hexagonal ScAuAl (space group #189) (lattice fixed to that of ScAuIn) was studied in HSE12s, where its density of states within about 0.2 eV of the Fermi level equals 0.222 states/eV per atom. rhombohedral MgY<sub>2</sub>Ni<sub>9</sub> (space group #160) (+0.75% equibiaxial strain in (10-10)) was studied in PBEsol, where its volume equals 13.5 Å³/atom. cubic Pt<sub>3</sub>Pb<sub>7</sub> (space group #229) was studied in r2SCAN, where its volume equals 25.5 Å³/atom. Within r2SCAN, Cs2InBr5 (space group P4/mmm) is found to have a mean electron mass of 0.53 m_e. Within PBEsol, orthorhombic V<sub>4</sub>CdO<sub>10</sub> (space group #38) is found to have a lowest optical phonon at the zone centre (negative if imaginary) of 67.47 cm⁻¹. Within HSE06+D3, orthorhombic C<sub>5</sub>BCl<sub>2</sub>MnO<sub>5</sub> (space group #43) (pressure: 3 GPa) is found to have a longest distance from O to its first shell of neighbours of 1.141 Å and a change in volume of -17.02 %. orthorhombic AuCuS (space group #63) was studied in PET-MAD-S 1.6 (machine-learned potential) (remark: without LO-TO splitting), where its top optical phonon equals 351 cm-1. Mg2ZrSiO6 (space group R3) was studied in r2SCAN, where its energy of formation equals -3.15 eV/atom. Within vdW-DF-cx, orthorhombic TaNbW<sub>2</sub> (space group #47) is found to have a volume of 16.6 Å³/atom. monoclinic Mo<sub>2</sub>Cr<sub>3</sub>C<sub>2</sub> (space group #12) (uniaxial [100] strain of -1.2%) was studied in PBEsol (remark: doubtful: the average over energy may be far from the value at the Fermi level itself, and can even change the other way), where its density of states within about 0.2 eV of the Fermi level equals 0.696 states/eV per atom. Within PBEsol, Nd2Co2Al (space group Immm) (at 10 GPa) is found to have a longest distance from Co to its first shell of neighbours of 2.843 Å and a change in volume of -9.699 %. Within HSE06, tetragonal In<sub>3</sub>PAs<sub>2</sub> (space group #119) is found to have a volume of 27.5 Å³/atom.